DFT results

Ba7TiW8O32 (I-4), (103) surface | r²SCAN | E_surf 0.5 J/m²
YIn3Se6 (R3), (0001) surface | r²SCAN | E_surf 0.1 J/m²
(11-20) Sr3Ga2O6 surface (No. 161) | r²SCAN | E_surf 1.5 J/m²
(310) Nb2FeB2 surface (No. 127) | r²SCAN | E_surf 3.2 J/m²